HSE06 predicts that TbPmRb$_{2}$O$_{4}$ (P2/m, no. 10) (remark: 4f levels left out) has a calculated E$_{g}$ of 4.87 eV.

HSE06 predicts that MnSrTl$_{2}$Cl$_{6}$ (R$\bar{3}$, no. 148) has a calculated E$_{g}$ of 5.01 eV.

r²SCAN+rVV10 gives C$_{14}$H$_{16}$Cl$_{2}$GaNP$_{2}$S$_{2}$ (P$\bar{1}$, no. 2) a calculated E$_{g}$ of 4.14 eV.

HSE06 predicts that SnIn$_{2}$CaCl$_{6}$ (R3, no. 146) has a calculated E$_{g}$ of 3.68 eV.